Calculated properties

When Cu3AgCd2Si2S4Te4 (C2) is calculated with PBEsol, the atomic volume is 23.4 Å³/atom.
When Mg3CdAsSe2I (P1) is calculated with PBEsol, the atomic volume is 28.9 Å³/atom.